Simulation summary

Calculations on the (110) surface of MgSc2S4 in Fd-3m (ending in half a plane of S over half a plane of Sc, half a plane of S and MgScS2) with r2SCAN meta-GGA yield a surface formation energy of 0.96 J/m².

With r2SCAN with HSE06 band edges, we obtain for the Mg_Ca defect in rock-salt calcium monosulfide in No. 225 (in the growth that favours it most) a charge-state +2 formation energy (EF at the VB maximum) of 0.82 eV and a charge-state 0 formation energy (EF at the VB maximum) of 0.34 eV.

With r2SCAN meta-GGA, we obtain for the (001) surface of ZnBeSe2 in P-4m2 (ending in half a plane of Zn over Se, from the bulk band edges) an electron affinity χ of 2.39 eV.

Calculations on the H_i defect in Lu2WO6 in No. 19 with HSE06 hybrid DFT yield a (+1/0) thermodynamic transition level above the valence band edge of 3.89 eV, a donor ionization energy (+1/0) of 1.08 eV, an acceptor ionization energy (0/−1) of 4.76 eV and a (0/−1) thermodynamic transition level below the conduction band edge of 0.20 eV.

With r2SCAN+rVV10, we obtain for the (110) surface of Hg2GeSiAs4 in I-4 (ending in half a plane of HgGe over As) a surface formation energy of 0.79 J/m².

Calculations on the N_S defect in Ga2TeS2 in No. 109 (in the growth that favours it most) with r2SCAN+rVV10 with HSE06 band edges (remark: further charges may be stable) yield a formation energy with the Fermi level at midgap of 1.50 eV.

Calculations on the (001) surface of Sr3MgRh3 in No. 63 (terminated by Sr over Rh) with r2SCAN meta-GGA yield a work function Φ of 2.54 eV.

Calculations on the C_O defect in SnPO3F (stannous monofluorophosphate) in No. 14 (site 4e at 0.31 0.19 0.54) with r2SCAN+rVV10 with HSE06 band edges yield a no. of unpaired e⁻ (charge +2) of 0.00, a no. of unpaired e⁻ (charge +1) of 1, a no. of unpaired e⁻ (charge 0) of 0.00, a no. of unpaired e⁻ (charge -1) of 1 and a no. of unpaired e⁻ (charge -2) of 0.00.

With HSE06 hybrid DFT, we obtain for the V_Se defect in As2Se2S in No. 12 (site 4i at 0.48 0 0.72) a (+2/−2) thermodynamic transition level above the valence band edge of 0.68 eV and a (+2/−2) thermodynamic transition level below the conduction band edge of 0.43 eV.

With r2SCAN meta-GGA, we obtain for the (100) surface of B2 HfPd (terminated by a half-occupied layer of Pd over Hf) a surface relaxation Δz of the outer Pd atoms (relative to the slab center, outward positive) of -0.22 Å.

With r2SCAN with HSE06 band edges, we obtain for Hf on Sc's site in Sc2S3 in C2/m (site 4g at 0 0.33 0) a (+1/0) thermodynamic transition level above the valence band edge of 1.90 eV and a donor ionization energy (+1/0) of 0.01 eV.

Calculations on a nearest-neighbor Cl_Te–N_Te pair in ZnTe (zinc telluride) with HSE06 hybrid DFT yield a total magnetization for charge state q = 0 of 0 Bohr magnetons.

With r2SCAN meta-GGA, we obtain for the (101) surface of CsNaMoO4·2H2O in No. 19 (terminated by O over Cs) a surface formation energy of 0.22 J/m².

With r2SCAN meta-GGA, we obtain for the (110) surface of A15 Nb3Pt (terminated by Nb over Pt and, on the other side, terminated by Nb over Nb and Pt) an average surface energy of the two slab faces of 2.76 J/m² and a half the trace of the mean surface stress tensor (tensile positive) of 1.7 N/m.

With r2SCAN+rVV10, we obtain for the (010) surface of Cs4MnAs2S8 in No. 2 (terminated by Cs over S, from the bulk band edges) an electron affinity χ of 2.30 eV.

Calculations on Sb(SeO3)2 in No. 146 with r2SCAN+rVV10 yield a ΔEf of -0.90 eV per atom.